First-principles data

Compound & System & Method & Remark & Electron affinity [eV] \\
\hline
GdFeO3-type BaS3Zr(001) & t_film = 10.5 Å & AM05 & doubtful: a label or description may not fit the structure that was computed & 4.68 \\